DFT results

ZrPtSe4 (P2/m) (at 6 GPa) was studied in PBE+D3(BJ), where its unit-cell parameter a equals 5.584 Å, its b-axis length equals 3.691 Å, its length of lattice vector c equals 5.771 Å, its density ρ equals 8.422 g/cm^3, its average distance from each atom to its closest neighbor equals 2.572 Å and its shortest center-to-vertex distance in the Se coordination polyhedron equals 2.518 Å.